Calculated properties

With BEEF-vdW, we obtain for PtSeS in P2/m (remark: doubtful: it relaxed to a cell whose proportions differ from the given one's by over 8%) a formation energy referenced to the R$\bar{3}$m phases of PtS$_{2}$ and PtSe$_{2}$ of 3.762 meV per atom.